Calculated properties

| Crystal | Space group | Case | Theory | Remark | Hole effective mass (harmonic mean over directions) [m₀] |
|---|---|---|---|---|---|
| tetragonal Nb1 O6 Sc1 Sr2 | I4/m | -1.5% uniaxial strain along [100] | LAK | doubtful | 2.142 |
| hexagonal C2 Ga1 Nb1 | P6$_{3}$mc | - | DFT (PBEsol) | doubtful: the gap is so narrow that the bands may be inverted | 0.701 |